| Formula | Symmetry | System | Theory | Remark | Result |
|---|---|---|---|---|---|
| Cu(111) + 1.1 Cl nm⁻² (terrace) | - | etch step *CuCl + *Cl → CuCl2(g) (the Cu is an adatom, and takes Cl from the terrace), 0.88 nm² cell | r²SCAN+rVV10 | the saddle may be that of another motion | zero-point-energy contribution to the activation barrier -0.01 eV |
| amorphous Ga-Zn oxide (Ga:Zn = 1:5) | - | Zn atom (bonded to 5 O at 1.97 to 2.38 Å), defect-free, quenched sample 2 | DFT (r2SCAN) | such values missed their lab check; a learned potential made the glass | ⁶⁷Zn quadrupolar coupling constant C_Q -13.0 MHz; quadrupolar asymmetry 0.65 |
| low-density a-InGaZnO4 model with ρ = 5.24 g·cm⁻³ | - | Ga atom (bonded to 4 O at 1.81 to 1.87 Å), defect-free, quenched sample 6 | DFT (r2SCAN) | such values missed their lab check; a learned potential made the glass | NQCC C_Q for Ga-71 -12.1 MHz; quadrupolar asymmetry 0.43 |
| second transition state in the aqueous cleavage of the Zr-N bond of Zr(OH)3-NHZr(OH)3 (a cluster model of the oxidised surface of a nitride of Zr) by HF2⁻ | - | 3 further explicit waters, etchant at 1 mol/L, a path on which the metal first binds the new group; at this point: Zr-F forms | ωB97M-V/SMD//B3LYP-D4 | - | Wiberg bond order (WBO) of the zirconium–nitrogen bond to the leaving group 0.54; partial charge on the central Zr from IAO population analysis 1.82 e; q_IAO(leaving N) -0.99 e; Wiberg bond index (WBI) for the incipient Zr–F bond 0.06 |
| SiClF3* → SiF3* + Cl* step on the Ni-terminated δ-Ni2Si(100) slab (axes b < a < c) | - | - | harmonic transition-state theory on rev-vdW-DF2 | this method missed its lab check on barriers | log10 of the forward rate constant in s⁻¹ at 200 °C 8.9; log10 of the forward rate constant in s⁻¹ at 300 °C 9.5; log10 of the forward rate constant in s⁻¹ at 400 °C 9.9; log10 of the reverse rate constant in s⁻¹ at 300 °C, per site at unit coverages 1.6; log10 of the reactive sticking probability at 300 °C -2.6 |
| amorphous oxide with a metal composition of In:Ga:Zn = 2:1:1 | - | nearest metal to an H on metal at interstitial H (charge -1) | r²SCAN ΔSCF | not checked against measurements; a learned potential made the glass; without the cell's charged background, about 0.2 eV higher per unit of positive charge; some sites include a lasting rearrangement of the glass; most sites probably have a lower form | In 3d BE shift vs. the defect-free film's In mean (lowest of 10 In sites) -0.51 eV; maximum ΔEB(In 3d) over 10 In-occupied sites, referenced to the mean for In in the defect-free film 0.31 eV; mean In 3d binding-energy shift of the 3 sites coordinated by 4 O and 1 H, referenced to the mean for In in the defect-free film -0.30 eV; mean In 3d binding-energy shift of the 6 sites coordinated by 5 O and 1 H, referenced to the mean for In in the defect-free film -0.16 eV; mean Zn 2p core-level binding-energy shift over 10 Zn sites (relative to the Zn mean in the defect-free film) -0.09 eV; Zn 2p BE shift vs. the defect-free film's Zn mean (lowest of 10 Zn sites) -0.52 eV |
| orthorhombic PdSiTi | Pnma | r2SCAN structure, axes b < a < c | hybrid DFT (HSE06) | - | ⟨vF⟩ 2.99 ×10⁵ m/s |
| otherwise H-saturated 2×1 Si0.25Ge0.75(001) surface | - | band of the umbrella of GeH3 bonded to Si (2 modes per cell) at the reacting site after the step Ge2H6(g) → GeH3* + GeH3* (at the two atoms of one dimer (bare Si and bare Si)), 2.5 nm² cell | r²SCAN+rVV10 | the product may have lower forms | lowest harmonic frequency in the band 765 cm⁻¹; highest harmonic frequency in the band 780 cm⁻¹; harmonic vibrational frequency for an electric field normal to the surface 780 cm⁻¹; infrared absorption wavenumber (harmonic approx., in-plane field) 765 cm⁻¹ |
| gaseous TaCpCl4 | - | name: tetrachloro(cyclopentadienyl)tantalum | PBE0-D3(BJ)//ωB97X-D3(BJ) | not checked against measurements | vertical ionization potential 9.56 eV; ionization energy (adiabatic) 9.06 eV; vertical electron affinity (VEA) 2.02 eV; AEA 2.26 eV; vertical photodetachment energy of the anion 2.45 eV |
| H-covered Ge(001)-2×1 | - | reaction GaCl3(g) + H* → GaCl2* + HCl(g) (exchange with a surface group; the two bonds swap partners) at a surface Ge atom, 2.56 nm² cell | ωB97M-V//r²SCAN+rVV10 | not checked against measurements; a lower path may exist | activation energy with respect to the adsorbed reactant 1.43 eV; ETS relative to separated reactants 0.61 eV; backward barrier from the adsorbed products 1.00 eV; max(Ej − Ei) over all states i and later states j of the reaction path, including the desorbed state 1.43 eV |
| amorphous Ga2O3 (a-Ga2O3) | - | Ga atom (neighbours O at 1.90, 1.93, 1.99, 2.04, 2.07 and 2.20 Å; nearest metal Ga at 2.80 Å), defect-free, quenched sample 4 | r²SCAN ΔSCF | not checked against measurements; a learned potential made the glass | Ga 2p binding energy relative to the average for gallium in the defect-free film -0.10 eV |
| the gas-phase reaction Si(CH3)3(N(CH3)2) + cyclo[NHSiH2NHSiH2] → Si(CH3)3(cyclo[NSiH2NHSiH2]) + HN(CH3)2 | - | second reactant: a molecular model of a silazane ring of two Si; surface modeled: silicon nitride | ωB97X-D3(BJ) | - | length of the reacting Si–N bond in the first reactant 1.74 angstrom; first-reactant Mayer bond order for the Si–N bond that undergoes reaction 1.07; Hirshfeld stockholder charge of the first reactant's silicon atom 0.41 e |
| monoclinic ordered Ga0.125Al0.875N | Cm | point defect B_N, an ordered alloy, on the 4b site with 3 Al + 1 Ga neighbours at a mean 1.90 Å | DFT (r2SCAN) | this charge state isn't settled | boron Bader net charge at a total defect charge of +4 2.18 e; boron Bader net charge at a total defect charge of +1 -1.52 e; boron Bader net charge at a total defect charge of 0 -1.93 e; boron Bader net charge at a total defect charge of -1 -2.41 e; boron Bader net charge at a total defect charge of -2 -2.88 e |
| a 5-layer stack of MoSe2 in AbA BcB AbA BcB AbA stacking | - | sites lettered from the bottom, anions in capitals | HSE06 on r²SCAN+rVV10 geometries | not checked against measurements | calculated electronic band gap 1.51 eV |
| the aqueous conversion of [Zr(C3H2O4)(OH)3(H2O)]⁻ (distorted octahedral, singlet, ligand bound by 2 carboxyl O) to [Zr(C3H2O4)(OH)3(H2O)2]⁻ (octahedral, singlet, ligand bound by 1 carboxyl O) | - | balanced by liquid water; ligand, in any protonation state: malonate | ωB97M-V/SMD//B3LYP-D4 with no outer waters | not checked against measurements | change in standard Gibbs free energy at 25 °C 23.0 kJ mol⁻¹ |
| clean RuAl(110) | - | surface Ru atom (bonded to 6 Al and 4 Ru, and to Cl of the adsorbate; 0.1 Å above the adsorbate-free surface's top heavy atom; one of 4 alike) beside reacted Cl2 (split into 2 × Cl (on Al and Ru)), coverage 1.00 per nm² | r²SCAN ΔSCF on r²SCAN+rVV10 geometries | its lab check passed, but had no case like this; its calibration, in a metal, may not carry over; other products may be lower | Ru 3d5/2 XPS peak position on a Fermi-referenced binding-energy scale calibrated with one measured line 278.66 eV |
| gaseous IrF6 | - | name: iridium hexafluoride | binary-encounter-Bethe (BEB) theory on Hartree-Fock orbitals with an ωB97M-V threshold | not checked against measurements; its ionization threshold is unsure; Hartree-Fock's electronic state may differ from DFT's | total EI cross section (200 eV) 8.88 Å²; total EI cross section (500 eV) 6.08 Å²; total EI cross section (1000 eV) 3.93 Å² |
| CH2CCHCCH2* + O* → CH2CCHCCH* + OH* step on the (111) surface of Mo | - | - | harmonic transition-state theory on r²SCAN+rVV10//rev-vdW-DF2 | the same calculation in rev-vdW-DF2 missed its lab check on barriers | log10 of the forward reaction rate per site in s⁻¹ at unit coverages and 200 °C 2.0; log10 of the forward reaction rate per site in s⁻¹ at unit coverages and 300 °C 4.0; log10 of the forward reaction rate per site in s⁻¹ at unit coverages and 400 °C 5.4; log10 of the reverse rate constant in s⁻¹ at 300 °C, per site at unit coverages 5.1 |
| anatase TiO2(001) hydroxylated to 4.7 terminal OH groups/nm² | - | surface Ti atom (bonded to 5 O, and to O of the adsorbate; 1.5 Å below the adsorbate-free surface's top heavy atom) beside the adsorbed product of the step O-H* + MoO2Cl2 → O-MoO2Cl* + HCl, coverage 0.78 per nm² | r²SCAN on r²SCAN+rVV10 geometries | the real surface's full reconstruction is left out; the product may have lower forms | initial-state Bader charge of Ti (no core hole) 2.32 e; final-state partial charge on Ti from Bader analysis, including the charge of the core hole 2.11 e |
| cubic iridium | Fm-3m | V on Ir's site at the 1/2⟨110⟩ 60° dislocation, Burgers vector 1/2⟨110⟩, line along ⟨110⟩, glide plane (111), one defect per 8.1 Å of line | RPBE on PBEsol geometries | the same calculation in r2SCAN missed its lab check in other metals | defect–dislocation interaction energy, with attraction counted as positive 0.18 eV |
| Si(100)-(2×1) with H-Si-Si-H surface dimers (one H per dimer atom) | - | reaction GeH4 → GeH3* + H* (opening one of the surface's Si-Si bonds), 1.18 nm² cell, gas at 10 Pa | transition-state theory on HSE06-D3(BJ)//r²SCAN+rVV10 | r2SCAN+rVV10 missed its lab check on sticking probabilities | Ea(from adsorbed state, 250 °C) in the Arrhenius rate law 2.24 eV; log10 of the rate constant from the adsorbed state in s⁻¹ at 250 °C -9.0; log10 of the reverse rate constant in s⁻¹ at 250 °C -10.0; log10 of the fraction of impinging molecules that react at 250 °C -21.4 |
| wurtzite Al0.67Sc0.33N with In on 4.17% of the cation sites | - | stress-free, one quasi-random Al30Sc16In2N48 cell, single domain | r²SCAN+rVV10 | - | e33 (clamped-ion) -0.53 C/m²; e33 (internal-strain contribution) 3.01 C/m²; frozen-ion elastic constant C33 359 GPa |
| CuAu-ordered Ga0.5Al0.5As | P-4m2 | point defect B_i, an ordered alloy | G₀W₀@r²SCAN + r²SCAN relaxation energies | a lower state may be missing; not converged with the cell's size; not checked against measurements | (+/-) level relative to the valence band maximum 1.32 eV |
| substitutional aluminum at the Zr site in the 180° polarization domain wall lying on (100) in Pca2_1 ZrO2 | - | with the tetragonal pattern reversed and the polar layers in register, charge -1, defect at (0, 0, 0) of the non-polar parent's cell, one defect per 51 Å² of wall, wall moving with oxygen crossing the cation plane | r²SCAN on r²SCAN+rVV10 geometries | not checked against measurements | domain-wall motion barrier without the defect, for the same wall area 0.071 eV |
| anion dissociation (FeH(CO)4⁻ → Fe(CO)4⁻ + H, gas phase) | - | - | ωB97M-V//ωB97X-D3(BJ) | not checked against measurements; the double hybrid and the other functionals disagree | reaction energy for dissociation at 0 K 2.87 eV |
| SiCl3* -> SiCl2* + Cl* on PtSi(011) with Si termination, in the b < a < c setting | - | - | rev-vdW-DF2 | not checked against measurements | ΔrE for separately adsorbed species -0.36 eV |
| orthorhombic CaRhSn2 | Cmcm | r2SCAN structure, axes a < c < b | r²SCAN + SOC + Boltzmann transport with a constant mean free path | the same calculation in r2SCAN missed its lab check; a component's sign depends on the scattering that is assumed | ordinary Hall coefficient for B ∥ a and ωcτ ≪ 1 at 295 K (RH < 0 for electrons) -1.11 ×10⁻¹⁰ m³/C; ordinary Hall effect (OHE) coefficient in a weak b-axis magnetic field at 295 K (negative for electrons) 6.42 ×10⁻¹⁰ m³/C; ordinary Hall resistivity per unit field ρH/B at 295 K for weak B along c (negative for electron-like conduction) 2.62 ×10⁻¹⁰ m³/C; directional mean of the ordinary Hall coefficient for ωcτ ≪ 1 at 295 K (RH < 0 for electrons) 2.65 ×10⁻¹⁰ m³/C |
| gas-phase dissociative ionization e⁻ + RuCp(SiH3)(CO)2 → Ru(SiH3)(CO)2 + Cp⁺ + 2 e⁻ | - | - | r²SCAN-D4//ωB97X-D3(BJ) | not checked against measurements | thermodynamic energy threshold E_thr at 0 K 12.69 eV |
| unsupported (111) nanosheet comprising 5 cationic layers of orthorhombic Pca21-ZrO2 | - | polar axis c, with 4 H2O taken up on each face per 46 Å² cell | r²SCAN+rVV10 | not checked against measurements | E_rel of the parent crystal (reference: bulk monoclinic P21/c) 34.8 meV per cation |
| NaCl-type scandium monoselenide | - | r2SCAN structure | HSE06 + Boltzmann transport with a constant mean free path | the same calculation in r2SCAN missed its lab check; the lattice has imaginary phonons at 295 K in one or more functionals | apparent Hall density at T = 295 K based on the magnitude of the average RH 3.07 ×10²² cm⁻³; μ_Hall/ℓ (T = 295 K, MFP ℓ in nm) 2.13 cm² V⁻¹ s⁻¹ |
| Pca2₁ HfO2 with Sc on 6.25% and W on 3.12% of the cation sites | - | stress-free, one quasi-random Hf29Sc2WO64 cell | DFT (r2SCAN) | not checked against measurements | ε∞ (mean) 4.78 |
| alpha-aluminum(III) oxide | - | point defect Sn_Al, charge 0, spin 1/2, about C3 symmetry, nucleus: Al with 6 O at 1.82 to 1.99 Å, 3.19 Å from the atom with the most spin, mean of 3 alike | r²SCAN on HSE06 geometries | this charge is never the stable one | quadrupole coupling constant CQ(²⁷Al) -3.44 MHz; ∫(ρ↑ − ρ↓) dV over the atom's Voronoi cell 0.000 electrons |